Simulation summary

Q: What does DFT-r2SCAN give for rutile-type iridium(IV) oxide?
A: The spin moment of Ir is 0.00 μB.

Task: estimate the B3LYP result for iridium trisilicide (space group No. 186).
Answer: lattice constant a 4.788 Å and lattice constant c 6.602 Å
In the lab, it shows a = 4.35, c = 6.63 Å (hexagonal).